First-principles data

transition-state theory on r2SCAN+rVV10 gives the reaction Ru(dmbd)(CO)3 → RuC9H10O3(NH2)* (in which the surface's Si-N bond parts, with what it took from the surface in brackets; Ru(dmbd)(CO)3 = tricarbonyl(2,3-dimethylbutadiene)ruthenium) at a full inhibitor layer of acetylacetone (enol) (bound by Hacac + NH2* → C5H7O2* + NH3; 3.4 per nm²), less one molecule per cell, on amorphous Si$_3$N$_4$ with 4.3 NH$_2$ and 4.3 NH per 100 Å² of surface (1.16 nm² periodic slab, gas held at 10 Pa) (remark: not checked against measurements; its edge-sharing tetrahedra may be unusually reactive; one patch of a glass that a learned potential made; the slab has a lower form; with estimated vibrations) a base-10 logarithm of the Arrhenius A factor for reaction from the adsorbed precursor state in s⁻¹ at 250 °C of 11.3 and a log10(k/s⁻¹) from the adsorbed state at 250 °C of -5.5.
transition-state theory on r2SCAN+rVV10 gives the reaction WCl5 → WCl4* + Cl* at a full inhibitor layer of acetylacetone (enol) (bound by Hacac → C5H7O2* + ½ H2; 3.4 per nm²) on bare TiN(100) (1.78 nm² cell, gas at 10 Pa) (remark: not checked against measurements; each molecule is taken to wait as the bound ion; the adsorbed precursor is ionized, so this holds only at about one per cell; with estimated vibrations) a base-10 logarithm of the Arrhenius A factor for reaction from the adsorbed precursor state in s⁻¹ at 400 °C of 10.6 and a log10(k/s⁻¹) from the adsorbed state at 400 °C of -1.1.